Compound	Case	Functional	Remark	Computed electronic gap of the cell at k = 0 before the gas molecule enters [eV]	Computed Γ-point electronic gap of the cell in the initial state (molecule in place, not yet reacted) [eV]
glassy ZnSnO3	reaction Sn-O + H2O → Sn-OH + H-O of one molecule with one Sn-O bond, at a 2.29 Å bond chosen for low product energy, attacked Sn: 6 O, leaving O: 2 Zn + 2 Sn at 97°, 102° and 133° to the bond	PBE0-D3(BJ) on r²SCAN+rVV10 geometries	a learned potential made the glass	3.16	3.11
glassy GeSe	reaction Ge-Se + HCl → Ge-Cl + H-Se of one molecule with one Ge-Se bond, for a single 2.41 Å bond selected for its low transition-state energy, attacked Ge coordinated by 1 Se and 3 Ge, leaving Se by 2 Ge, Ge–Se–Ge angle 113°	r²SCAN+rVV10	a learned potential made the glass	1.00	1.01